Compound  Symmetry  System  Method  Remark  Result
gaseous Ni(OAc)  -  name: (acetato)nickel  binary-encounter-Bethe (BEB) theory on Hartree-Fock orbitals with an ωB97M-V threshold  not checked against measurements; Hartree-Fock's electronic state may differ from DFT's  Maxwellian electron-impact ionization rate coefficient at T_e = 2 eV 1.5e-16 m³/s; Maxwellian electron-impact ionization rate coefficient at T_e = 3 eV 1.3e-15 m³/s; Maxwellian electron-impact ionization rate coefficient at T_e = 5 eV 9.6e-15 m³/s; Maxwellian electron-impact ionization rate coefficient at T_e = 10 eV 5.6e-14 m³/s
amorphous Ga-Zn oxide (Ga:Zn = 1:2)  -  Zn atom (bonded to 4 O; 3.25 Å from the defect) at interstitial H (charge -1; as a hydroxyl; nearest metals Zn at 2.5 Å, Zn at 2.7 Å, Zn at 2.8 Å, Ga at 2.9 Å and Ga at 3.0 Å)  HSE06 on r²SCAN geometries  such values missed their lab check; a learned potential made the glass; it may ionize in a larger cell; metals trap two of the electrons, and in HSE06 such forms are almost never as stable as charge +1  zinc-67 quadrupolar coupling C_Q -21.8 MHz
gas-phase silylation Si(CH3)3(N(CH3)2) + SiH4 → CH3Si(CH3)2SiH3 + HN(CH3)2  -  -  PBE0-D3(BJ)//ωB97X-D3(BJ)  not checked against measurements  298 K reaction enthalpy 49.7 kJ/mol
dissociation of aqueous [VF(H₂O)₅]²⁺ into [VF(OH)(H₂O)₄]⁺ and H⁺  -  -  PBE0-D3(BJ)/SMD//B3LYP-D4 with no outer waters and a literature proton hydration energy  the same calculation in ωB97M-V/SMD missed its lab check; the method's mean absolute error on like measurements is 4.1 log units  acid ionization constant (pK_a) at 25 °C -0.4
pair of neutral Ga and Ge atoms in vacuum  -  putative electronic ground state  scalar-relativistic r²SCAN  -  ε_HOMO(R = 1.2 Å) -6.11 eV; ε_HOMO(R = 1.3 Å) -5.85 eV; ε_HOMO(R = 1.4 Å) -5.62 eV; ε_HOMO(R = 1.5 Å) -5.41 eV; ε_HOMO(R = 1.6 Å) -5.21 eV; ε_HOMO(R = 1.8 Å) -4.87 eV
gaseous SCl2  -  name: sulfur dichloride  ωB97X-D3(BJ)  -  Hirshfeld charge on S 0.08 e; charge on each chlorine atom by Hirshfeld partitioning -0.04 e
adsorbed SiF(CH₃)₃ on Pt(111)  -  -  rev-vdW-DF2  -  intra-adsorbate C–Si bond length 1.87 angstrom; intra-adsorbate Si–F bond length 1.62 angstrom
hydroxylated α-Al₂O₃(0001) slab carrying 15.3 bridging OH groups per square nanometer of surface  -  surface O atom (bonded to H and 2 Al, and to Al of the adsorbate; donating 2 H bonds to O; 0.2 Å above the adsorbate-free surface's top heavy atom) beside intact adsorbed AlMe3, θ = 0.73 nm⁻²  HSE06 ΔSCF on r²SCAN+rVV10 geometries  its lab check passed, but had no case like this  BE(O 1s) relative to E_vac of the surface prior to adsorption (single-line experimental calibration) 536.33 eV; O 1s binding energy shift relative to the substrate peak 2.17 eV
zinc-blende-type Al₀.₆₇Sc₀.₃₃N alloyed with Ti, with cation-site fractions of 12.5% Ti and 4.17% compensating vacancies  -  zero pressure, one Al₂₄Sc₁₆Ti₆N₄₈ SQS  r²SCAN  not checked against measurements  total energy relative to the wurtzite structure 144.6 meV per formula unit
scandium-doped zinc blende AlN, 45.8 at.% on the cation sublattice  -  zero pressure, one Al₂₆Sc₂₂N₄₈ SQS  LDA  -  unit-cell edge length a 4.553 angstrom
O-site N dopant in low-density a-InGaZnO₄ (5.24 g/cc)  -  where the host O had bonds of 1.91 Å to Ga, 1.95 Å to Zn and 2.17 Å to In  HSE06 (relaxed in HSE06)  a learned potential made the glass; not checked against measurements, and a related check on crystals missed; one site in one model  ΔE_rxn of O vacancy filling (½N₂ reference, charge 0 → -1, E_F = E_C, negative when favored) -0.40 eV; ΔE_rxn of O vacancy filling (½N₂ reference, charge +2 → -1, E_F = E_C, negative when favored) -1.47 eV
iridium  -  Fe_{Ir}  GGA-PBEsol  this method missed its lab check  relaxation volume ΔV_rel -2.5 Å³; rate of change of formation energy with (111) in-plane biaxial tensile strain 89 meV/%; slope of defect formation energy vs. axial tensile strain, uniaxial stress in the [100] direction 26 meV/%
first intermediate (IM1) of the aqueous GaCl₂(H₂O)-AsH₂ + HF reaction (Ga–As cleavage, GaAs cluster model)  -  3 further explicit waters, etchant at 1 mol/L, a path on which the metal first binds the new group; at this point: with the bond whole and a new group other than water on the metal  B3LYP-D4/C-PCM  -  Ga(central)–As(leaving) bond length 2.428 angstrom; new Ga–F bond length 1.887 angstrom; ∠(new bond, bond to LG) 111 °
excess oxygen atom in a-Ta₄N₅  -  in one cell, at the highest saddle of the easiest endless path, with nearby atoms Ta 1.96, Ta 2.05, Ta 2.11, N 2.15 Å away  r²SCAN  a learned potential made the glass  Bader charge on O -1.20 e; approximate partial atomic volume of oxygen 8.9 Å³; displacement of the most displaced host atom (N) 0.47 angstrom
one Fe atom on a free-standing 1H-WS₂ sheet missing one complete WS_6 trigonal prism  -  relaxed adsorbed position, 74 atoms per periodic cell of the sheet  HSE06+rVV10 on r²SCAN+rVV10 geometries  -  HOMO energy relative to the vacuum level on the atom's side -6.01 eV; LUMO level, with the atom-side vacuum level as zero -5.49 eV
gaseous Pt(MeCp)(CH3)3  -  -  ωB97X-D3(BJ)  -  electric dipole moment 1.75 D
NbSi2  P6222  jump of one host Si atom into a neighboring Si vacancy, 2.84 Å jump with fractional vector 0.32, -0.37, 0  r²SCAN + a wind-force scattering model  this method missed its lab check; the calculated sign isn't robust; its sign is often wrong in transition metals  K (= Z*_w·ρ, j ∥ jump direction, negative along the electron flow) -27 μΩ-cm
aqueous cleavage of the Si-H bond of Si(OSiH3)(SiH3)(OH)-H (a cluster model of silicon with oxygen) by water  -  neat H₂O, associative path, 3 added explicit H₂O  DLPNO-CCSD(T)/CBS//B3LYP-D4 plus ωB97M-V/SMD solvation  this method missed its lab check  maximum Gibbs energy rise from the reactants or any minimum to a later transition state at 25 °C 103.4 kJ/mol; log10(k_Eyring/s⁻¹) per bond at 25 °C in pure water -5.3
CH₂C(CH₂)CH₂O(ads) → CH₂C(CH₂)CHO(ads) + H(ads) on the Ru(101̄1) surface  -  -  r²SCAN+rVV10//rev-vdW-DF2  the same calculation in rev-vdW-DF2 missed its lab check; the saddle is mainly another motion than the bond's breaking  barrier height from the adsorbed reactant to the transition state 0.47 eV
Cl-terminated α-cristobalite SiO₂(101) (4.9 Cl/nm²)  -  reaction Mo(CO)6 → Mo(CO)5* + CO, A = 1.63 nm², P = 10 Pa  transition-state theory on HSE06-D3(BJ)//r²SCAN+rVV10  r2SCAN+rVV10 missed its lab check on sticking probabilities  log10(r_net / s⁻¹) per site at 150 °C, competing reactions neglected -11.1; log10(r_net / s⁻¹) per site at 250 °C, competing reactions neglected -8.8; log10(r_net / s⁻¹) per site at 350 °C, competing reactions neglected -7.2; log10(r_net / s⁻¹) per site at 450 °C, competing reactions neglected -6.0
one Cu atom on free-standing graphene with a four-atom hole (one C and its three neighbours) whose 6 rim atoms each carry one H  -  where it lands  r²SCAN+rVV10  this method missed its lab check  absolute out-of-plane displacement from the sheet mid-plane 1.05 angstrom
wurtzite AlN  P63mc  O migration by the vacancy mechanism, path: the lowest for long-range travel within one plane, on N's site, paired with a vacancy of N, charge +2  r²SCAN  the pair may not be bound; a rival form or path lies close; a doubtful electronic state; not checked against measurements  lowest principal value of the migration dipole tensor, P_saddle − ⟨P_ground⟩ with the ground state averaged over its orientations (positive when it dilates the lattice) -4.1 eV; middle eigenvalue of ΔP = P_saddle − ⟨P_ground state⟩, with ⟨ ⟩ the average over orientations (positive for lattice expansion) 1.1 eV; maximum eigenvalue of the elastic dipole difference P_saddle − ⟨P_gs⟩, with ⟨ ⟩ the average over orientations (positive = expansive) 11.9 eV
bare amorphous HfO2  -  etch step *Hf + *OH + HCl(g) → *Hf-Cl + H2O(g) (HCl turning OH into H2O; once the site has reacted with 1 HCl), 1.19 nm² cell  r²SCAN+rVV10  one patch of a glass that a learned potential made  Hf-Cl separation at the saddle point (bond formed in the reaction) 2.75 angstrom; O-H separation at the saddle point (bond formed in the reaction) 1.27 angstrom; Cl-H separation at the saddle point (bond broken in the reaction) 1.49 angstrom; O-Hf interatomic distance at the saddle point, shorter of two bonds the reaction breaks 2.14 angstrom; r‡(O-Hf), longer of two cleaved bonds 2.38 angstrom; ν_imag of the transition state (lower bound) 298 1/cm
Mn substituting for Al at the Σ3 (112)[1-10] symmetric tilt grain boundary in CsCl-type RuAl  -  4.59 solute atoms per nm²  GGA-PBEsol  -  m_Mn, magnetic moment of the Mn solute 2.28 μB
cubic scandium sesquioxide  Ia3̄, #206  B_{O}  DD-RSH-CAM  the host's gap may be too wide  charge-state transition level (3-/-) referenced to the VBM 6.27 eV; charge-state transition level (3-/-) under the CBM 1.01 eV
gas-phase dissociation GaMe2(OtBu)⁺ → GaMe2 + OtBu⁺ (rearranged)  -  -  ωB97M-V//ωB97X-D3(BJ)  not checked against measurements  dissociation energy at 0 K 1.44 eV
alpha-calcium difluoride  -  V_{F}, most stable geometry for each charge state  r²SCAN  not checked against measurements  triply degenerate eigenvalue of the elastic dipole tensor (q = +1, E_F = E_v, > 0 for dilatation of the crystal) 0.3 eV
diamond cubic Si  Fd-3m  Au migration by the interstitial mechanism, path: the lowest for long-range travel, charge +1  HSE  -  diffusion energy barrier 0.11 eV
SrHgSn  P6₃mc, #186  cell and coordinates from the r²SCAN meta-GGA  LAK + Boltzmann transport with a constant mean free path  the same calculation in r2SCAN missed its lab check; its Fermi surface is small, so slight doping could change this greatly  effective carrier density derived from the magnitude of the averaged Hall coefficient at 295 K 0.0863 ×10²² cm⁻³; μ_H(295 K) per nm of mean free path 4.01 cm²/Vs
CH3CH2SH(ads) on the clean (110) face of In₀.₅Ga₀.₅As  -  molecularly adsorbed at 0.69 per nm²  r²SCAN+rVV10  the alloy is an ordered stand-in  slab deformation energy 0.16 eV; E_def(adsorbate) 0.02 eV; interaction energy between the deformed adsorbate and the deformed surface -1.21 eV; nonlocal dispersion contribution to the adsorption energy -0.26 eV
bare monoclinic-phase ZrO₂ (1̄11) substrate  -  C atom (bonded to 3 H and N; one of 4 alike) of intact adsorbed SiMe2(NMe2)2, θ = 0.75 nm⁻²  HSE06 ΔSCF on r²SCAN+rVV10 geometries  its lab check passed, but had no case like this  BE(C 1s) relative to E_vac of the surface prior to adsorption (single-line experimental calibration) 291.03 eV
gas-phase reaction Al(CH3CH(CH2)CH3)2(iPr-amd) → Al(CH3CH(CH2)CH3)(iPr-amd) + CH3CH(CH2)CH3  -  iPr-amd: N,N'-diisopropylacetamidinate  a collision-limit estimate on r²SCAN-D4//PBE0-D3(BJ) with Lindemann falloff  not checked against measurements  log10(k_max / s⁻¹) at 300 °C in 100 Pa N₂, with k_max an upper bound on the rate constant -7.2